Within r2SCAN+rVV10, a freestanding ZrO₂ membrane with (001) faces and 8 cation layers, derived from the tetragonal P42/nmc polymorph (indices w.r.t. 3.6×3.6×5.2 Å cell, O swapped for 2 F on both sides, 2× per side per 26 Å²) (remark: not checked against measurements; the film left that phase as it relaxed, and what it became depends on the search) is found to have a surface excess stress per side of the slab, parallel to the 5.08 Å cell axis (negative if compressive) of -5.81 N/m, a surface excess stress per side of the slab, at right angles to the 5.08 Å cell axis (negative if compressive) of 0.94 N/m and a magnitude of the excess shear stress per face along the 5.08 Å cell edge of 0.03 N/m.